Fe at the coincidence interface of Mo(110) with Ti-terminated TiN(111), one solute atom per 0.98 nm², matched at 14:13 surface cells, rotated by 0.8°, TiN strained by 0.2% and -2.7% by PBEsol (remark: the same calculation in r2SCAN missed its lab check; an idealized interface, with no sites tried inside the TiN) → Rice-Wang ΔW_sep per solute, solute retained on the cleaved TiN surface (< 0 embrittling) 0.67 eV
interstitial carbon at the Σ3 symmetric tilt grain boundary with (111) boundary plane and [1-10] tilt axis in fluorite NiSi2, 0.88 nm² per solute atom by PBEsol (remark: not checked against measurements) → Δ(2γ_int) per solute atom in the Rice-Wang model, solute at its most stable site on either fracture surface (negative = embrittling) 0.35 eV
As-for-Si substitution at the coincidence interface of TiN(001) on tetragonal MoSi2(110), areal solute density 1/1.06 nm⁻², commensurate 6:12 surface cells, θ = 1.7°, ε(TiN) = 2.7%, -3.8% by PBEsol (remark: the same calculation in r2SCAN missed its lab check; an idealized interface, with no sites tried inside the TiN) → Rice-Wang ΔW_sep per solute, solute retained on the cleaved MoSi2 surface (< 0 embrittling) -0.17 eV
tungsten at the coincidence-lattice interface of rhodium (111) with the nitrogen-terminated (0001) face of WC-type TaN, areal solute density 1/1.00 nm⁻², commensurate 16:13 surface cells, θ = 13.9°, ε(TaN) = 1.5%, 1.5% by RPBE (remark: the same calculation in r2SCAN missed its lab check; an idealized interface, with no sites tried inside the TaN; the fracture surfaces are metastable) → Rice-Wang ΔW_sep per solute, solute retained on the cleaved TaN surface (< 0 embrittling) 1.27 eV
interfacial Ti at coincident Ir(111)/w-AlN(000-1) (N-terminated), areal solute density 1/0.77 nm⁻², commensurate 4:3 surface cells, θ = 30°, ε(AlN) = 1%, 1% by RPBE (remark: the same calculation in r2SCAN missed its lab check; an idealized interface, with no sites tried inside the AlN; the fracture surfaces are metastable; includes a transfer of charge that parted faces wouldn't have) → Rice-Wang ΔW_sep per solute, solute retained on the cleaved AlN surface (< 0 embrittling) -2.39 eV
hydrogen at the coincidence-lattice interface between the (001) faces of W and TiN, areal solute density 1/0.80 nm⁻², commensurate 8:9 surface cells, θ = 45°, ε(TiN) = -0.2%, -0.2% by r2SCAN (remark: this method missed its lab check; an idealized interface, with no sites tried inside the TiN) → Rice-Wang ΔW_sep per solute, solute retained on the cleaved TiN surface (< 0 embrittling) 0.49 eV, change in ideal work of separation per unit area on solute segregation, solute remaining on the TiN surface 0.10 J/m^2
P at the Σ9 symmetric tilt grain boundary with [1-10] tilt axis and (114) habit plane in fcc Cu, 1.08 nm² per solute atom by PBEsol (remark: only its sign in r2SCAN was checked against measurements; the fracture surfaces are metastable) → Δ(2γ_int) per solute atom in the Rice-Wang model, solute at its most stable site on either fracture surface (negative = embrittling) -0.66 eV
Cr substituting for Al at the Σ3 (111)[1-10] symmetric tilt grain boundary in CsCl-type RuAl, one solute atom per 0.62 nm² by RPBE (remark: not checked against measurements; the fracture surfaces are metastable) → Δ(2γ_int) per solute atom in the Rice-Wang model, solute at its most stable site on either fracture surface (negative = embrittling) -0.65 eV
Nb at the Σ13 (31-40)[0001] symmetric tilt grain boundary in hcp Ru, one solute atom per 0.83 nm² by PBEsol (remark: only its sign in r2SCAN was checked against measurements) → change in Griffith work of interfacial separation per solute atom (Rice-Wang, negative if embrittling), solute kept at the site where cleavage finds it 0.37 eV
germanium substituting for copper at the Σ5 (310)[001] symmetric tilt grain boundary in θ-CuAl2, 0.91 nm² per solute atom by PBEsol (remark: not checked against measurements) → Δ(2γ_int) per solute atom in the Rice-Wang model, solute at its most stable site on either fracture surface (negative = embrittling) -1.26 eV
Ti substituting for Al at the coincidence interface of Al3Sc(111) with Ti(0001), 1 solute per 0.87 nm², 1:4 surface unit cell match, twist angle 0°, Ti strain -1.6% and -1.6% by r2SCAN (remark: this method missed its lab check; an idealized interface, with no sites tried inside the Ti; the conductor would break within itself first) → Rice-Wang ΔW_sep per solute, solute retained on the cleaved Al3Sc surface (< 0 embrittling) 0.05 eV, change in ideal work of separation per unit area on solute segregation, solute remaining on the Al3Sc surface 0.01 J/m^2
Ar at the coincidence-site-lattice interface Cu(111)/bcc Ta(110), 1 solute per 0.78 nm², 14:10 surface unit cell match, twist angle 10.2°, Ta strain 3.1% and -2.7% by r2SCAN (remark: this method missed its lab check; an idealized interface, with no sites tried inside the Ta; the conductor would break within itself first) → Rice-Wang strengthening energy per solute atom (positive = strengthening, negative = embrittling), solute remaining on the Ta surface -5.46 eV, ΔW_sep (solute on the Ta fracture surface) -1.13 J/m^2